Sn9Si7 in Cmm2, B substituting for Si (site 4 of 4), 14.3% B
functional: DFT-PBEsol
a: 8.344 angstrom
b lattice parameter: 8.287 angstrom
c-axis length: 12.16 angstrom
average distance from the impurity site to the 4 nearest atoms: 2.299 angstrom
ΔV_atom/V_atom: -4.972 %

VWS3Se in P3m1, no. 156, bismuth substituting for selenium (Bi_{Se}), 1 of 4 replaced
functional: PBE+D3(BJ)
substitution energy: 2.07 eV

Co2CsAs2 in I4/mmm, no. 139, nickel substituting for cobalt (Ni_{Co}), 1 of 10 replaced
functional: DFT-PBEsol
near-Fermi-level density of states (DOS, window half-width ≈ 0.4 eV): 0.614 states/eV per atom

AlLiS2 (11-20) surface in R3m, no. 160, 5.7 Å thick
functional: PBE+D4
E_vac − E_CBM: 4.05 eV

Re3MoS4Te4 in R3m, no. 160, antimony substituting for molybdenum (Sb_{Mo}), 1 of 4 replaced
functional: DFT (r2SCAN)
substitution energy: 2.92 eV

ordered W0.5Mo0.5O3 in P4cc, no. 103, tantalum substituting for molybdenum (Ta_{Mo}), 1 of 4 replaced
functional: PET-OMAD-S (machine-learned potential)
substitution energy: -1.57 eV

SrBaNb2O6 in Fm-3m, neutral O vacancy, 30-atom cell, from the pure elements
functional: SevenNet-l3i5 (machine-learned potential)
formation enthalpy: 5.83 eV

orthorhombic PdSe2 in Pbca, no. 61, neutral interstitial lithium atom (Li_{i}), 24-atom simulation cell, Se-rich chemical potentials
functional: DFT (LDA)
remark: doubtful: it includes the strain energy of another functional's geometry
formation enthalpy: -0.77 eV